DFT results

ordered CuSe0.5Te0.5 (Pmm2, No. 25), neutral missing Se atom, supercell size: 32 atoms, reference: pure elements | LDA (remark: doubtful: it includes the strain energy of another functional's geometry) | formation energy: 1.1 eV
Au5 Sb1 (R32, No. 155) | rev-vdW-DF2 | density of states within about 0.4 eV of the Fermi level: 0.288 states/eV per atom